When the complex formed by Ga-site Fe and Ga-site Sc in hexagonal gallium nitride (charge +1, spin 2, about C1 symmetry) is calculated with PBEsol on HSE06 geometries, the total net spin on iron atoms is 3.21 electrons, the total net spin on gallium atoms is 0.17 electrons, the total net spin on nitrogen atoms is 0.62 electrons and the total net spin on scandium atoms is 0.01 electrons.
We ran r2SCAN+rVV10 on the band of the antisymmetric Mo-Cl stretch of Cl bonded to Co and Mo (one mode per cell) at the reacting site after the step MoOCl4 → MoOCl3* + Cl* on clean (0001) surface of cobalt (0.8 nm² cell) (remark: not checked against measurements; the product may have lower forms) and found that its infrared intensity I⊥ (per cell, field perpendicular to the surface plane) is 0.0 km/mol.
When gaseous AlH3(AsH3) (name: (arsine)trihydridoaluminium) is calculated with G0W0@ωB97X-D3(BJ)//ωB97X-D3(BJ), the EB of occupied level 1 (numbered from the HOMO, degenerate levels grouped) is 10.6 eV.
When a substrate-free layer, 1.18 nm thick, parallel to the (001) plane of tetragonal W2N (ditungsten nitride) (#141) (18 atomic layers, both faces W-terminated and cut 0.14 Å above the next N layer, 300 K, current along the less conductive in-plane <100> axis) is calculated with DFT (r2SCAN) (remark: not checked against measurements), the Sharvin conductance per unit width is 8.74 G₀/nm, the ballistic conductance normalised to cross-sectional area is 0.574 ×10¹⁵ S/m², the bulk-normalized ballistic conductance per area is 0.653 and the conductivity ratio σ/σ_bulk assuming equal, constant relaxation times is 0.470.
We ran ωB97M-V/SMD//B3LYP-D4 with no outer waters on [Ru(C3H4N2)2(OH)(H2O)3]2+ (solvent: water) (octahedral, doublet, ligand bound by 2 ring N, protonated at ring N ×2; ligand, in any protonation state: imidazole) and found that its HOMO energy is -9.079 eV, its energy of the lowest unoccupied molecular orbital (which may be diffuse) is -0.711 eV, its ΔG_solv (implicit solvent) is -776.2 kJ/mol and its dipole moment about the center of mass is 3.13 D.
When an O atom (bonded to 3 Ga and 1 Zn at 1.85 to 2.04 Å) in amorphous gallium zinc oxide with an atomic Ga:Zn ratio of 5:1 (defect-free, quenched sample 4) is calculated with r2SCAN with semicore states (remark: such values missed their lab check; a learned potential made the glass; the sign means little, as η is near 1), the nuclear quadrupole coupling constant C_Q of ¹⁷O is -2.99 MHz.
We ran r2SCAN+rVV10 on the band of the Ga-C stretch of CH3 bonded to Ga (one mode per cell) at the reacting site after the step AlMe2* → AlMe* + Me* (earlier: AlMe3 monomer dissociates at its bond to Me) on a-InGaZnO4, bare surface (1.2 nm² cell) (remark: such values missed their lab check in r2SCAN+rVV10; one small patch, and a learned potential made the glass; the product may have lower forms) and found that its harmonic normal-mode frequency is 598 cm⁻¹ and its harmonic wavenumber with deuterium substituted for hydrogen is 547 cm⁻¹.
We ran G0W0@ωB97X-D3(BJ)//ωB97X-D3(BJ) on gaseous GeCl3I (name: trichloroiodogermane) and found that its EB of occupied level 1 (numbered from the HOMO, degenerate levels grouped) is 10.6 eV, its EB of occupied level 2 (numbered from the HOMO, degenerate levels grouped) is 11.9 eV, its EB of occupied level 3 (numbered from the HOMO, degenerate levels grouped) is 12.1 eV, its EB of occupied level 4 (numbered from the HOMO, degenerate levels grouped) is 12.3 eV, its EB of occupied level 5 (numbered from the HOMO, degenerate levels grouped) is 12.8 eV and its EB of occupied level 6 (numbered from the HOMO, degenerate levels grouped) is 14.1 eV.
We ran LAK on r2SCAN geometries on Zn2SnO4 (P4122) with Mo on 6.25% of the Sn sites (7.7×10²⁰ cm⁻³) (periodic array of neutral dopants, at the undoped r2SCAN lattice, no spin-orbit coupling) (remark: not checked against measurements) and found that its ε̄_d(min) − EV of the Mo d level in the conduction band, minority spin is 4.20 eV, its E − EV at the bottom of the minority-spin Mo d conduction-band level is 3.77 eV, its top of the minority-spin Mo d level in the conduction band above the valence band edge is 4.74 eV, its degree of filling of the minority-spin molybdenum d impurity level lying in the conduction band is 0.0 % and its Mo-projected weight of the minority-spin Mo d level within the conduction band is 72 %.
When the reaction WOF4* → WOF3* + F* on Si-terminated tetragonal WSi2(112) precovered with 18.5 W per nm² (1.24 nm² cell) is calculated with r2SCAN+rVV10//rev-vdW-DF2 (remark: the same calculation in rev-vdW-DF2 missed its lab check on clean surfaces' barriers; an adsorbed state may be short-lived; it may split as it lands; the layer is metastable; only an estimate, as no saddle converged), the ETS − EIS, with the adsorbed reactant as initial state is 0.01 eV.
We ran DFT (PBEsol) on KNbO3 perovskite ((110) film at +2% biaxial strain, space group P1, pseudocubic axes a ≤ b) (remark: not checked against measurements; functionals give different space groups; the cell is polar, so this may be a frozen ferroelectric's response; one mode may be slightly unstable) and found that its P_ion (formal charges) is 29.6 μC cm⁻².
We ran DFT (r2SCAN) on interstitial Br diffusion in orthorhombic NiSi (nickel monosilicide) (#62) (at rest Br takes a site of Si and pushes that atom out, at the highest saddle for diffusion in three dimensions, Br next to 3 Ni and 3 Si, host Si displaced off the lattice sites) (remark: rough, from a coarse k-mesh) and found that its defect relaxation volume is 32.0 Å^3.
When the water-solvated [Pt(C5H7O2)(OH)(H2O)] complex (square planar, singlet, ligand bound by 2 carbonyl O; ligand, in any protonation state: acetylacetonate) is calculated with ωB97M-V/SMD//B3LYP-D4 with no outer waters (remark: a structure keeps a stray imaginary mode), the lowest Wiberg bond order from Pt to the ligand's carbonyl O is 0.36, the highest Wiberg bond order from Pt to the ligand's carbonyl O is 0.45, the WBI(Pt–OH) is 0.49 and the Pt–O(H2O) WBI is 0.30.
When Bi diffusing by the vacancy mechanism in cubic TaC (tantalum carbide) (#225) (on C's site, paired with a vacancy of C) is calculated with optB86b-vdW on r2SCAN geometries (remark: not checked against measurements; may not be converged with the cell's size), the binding energy of the solute–vacancy pair (positive values mean binding) is 0.54 eV.
When the decomposition of surface-bound CH3CH2I to surface-bound CH3CHI and hydrogen adatom on Ni(111) is calculated with r2SCAN+rVV10//rev-vdW-DF2 (remark: the same calculation in rev-vdW-DF2 missed its lab check; the path may rise further; only an estimate, as no saddle converged; a reactant or product has no intact minimum; further bonds break past the saddle), the ETS − EIS, with the adsorbed reactant as initial state is 0.25 eV and the transition-state level on the energy profile, with the gas-phase reactant as zero is -0.93 eV.
When 4H-SiC (P63mc) doped with thallium to 1.3×10²¹ cm⁻³ (2.78% of the carbon sites) (periodic array of neutral dopants, site beside 4 Si (hexagonal), at the undoped r2SCAN lattice, site symmetry 3m, no spin-orbit coupling) is calculated with HSE06 on r2SCAN geometries (remark: not checked against measurements; another form is close in energy, and other methods may prefer it), the change in VBM energy due to doping, with the host atom cores as reference is -0.186 eV, the Bloch spectral weight of the VB edge is 81 %, the Tl contribution to the valence band maximum is 0.6 %, the exchange splitting of the valence band maximum (minority minus majority spin) is 0.012 eV, the dopant-induced CB edge shift (host-core reference) is 0.015 eV and the CBM spectral weight is 87 %.